Computed values

Formula; System; Method; Result
bare TiN(100); "surface Ti atom (bonded to 5 N, and to C of the adsorbate; 0.1 Å above the adsorbate-free surface's top heavy atom) beside intact adsorbed W(CO)6, coverage 0.86 per nm²"; r²SCAN on r²SCAN+rVV10 geometries; "ground-state Bader charge of Ti 1.82 e; Bader charge of Ti with the core hole (hole charge included) 1.45 e"
anatase titanium dioxide; H–N complex (H_i–N_O), q = 0; r²SCAN; "mean Bader charge on 2 Ti atoms at 2.1 Å from the defect centre 2.29 e; Bader charge on a single Ti atom at 2.2 Å from the defect centre 2.30 e; mean Bader charge on 2 O atoms at 2.4 Å from the defect centre -1.17 e; mean Bader charge on 3 O atoms at 2.7 Å from the defect centre -1.17 e; Bader charge on a single O atom at 2.9 Å from the defect centre -1.18 e; mean Bader charge on 2 O atoms at 3.1 Å from the defect centre -1.16 e"